Compound, Symmetry, Case, Method, Mean distance to the nearest neighbour [Å], Shortest distance from Zn to its first shell of neighbours [Å], Longest distance from Zn to its first shell of neighbours [Å]
ordered Mg0.25Cd0.5Zn0.25S, "P3m1, trigonal", "+2% uniaxial strain along [1-100], other dimensions held", r2SCAN meta-GGA, 2.453, 2.341, 2.462